Simulation summary

[r²SCAN+rVV10] (100)-oriented β-ZrF4 surface, ligand transfer F* + Al(C2H5)3 → C2H5* + AlF(C2H5)2, which hands C2H5 to a top Zr atom (originally bonded to 6 F), 1.54 nm² cell: C-Zr separation at the saddle point (bond formed in the reaction) = 2.31 Å, Al-F separation at the saddle point (bond formed in the reaction) = 1.96 Å, interatomic Al-C distance in the activated complex (bond cleaved by the reaction) = 2.22 Å, lower bound on the imaginary frequency of the first-order saddle point = 61 cm⁻¹